Calculated properties

Q: What does r²SCAN give for GeO5PtSr (C2/c) (remark: has imaginary modes)?
A: The electronic permittivity is 5.68, the refractive index is 2.38, the birefringence is 0.047, the reflectance below the gap is 0.167, the electronic polarisability is 15.0 Å³ per formula unit and the highest polar longitudinal frequency is 784 cm-1.

Q: What does r²SCAN give for AgInS4Zr (Imma)?
A: The electronic permittivity is 8.27, the ionic permittivity is 18.0, the refractive index is 2.88, the birefringence is 0.160, the reflectance below the gap is 0.234 and the electronic polarisability is 26.9 Å³ per formula unit.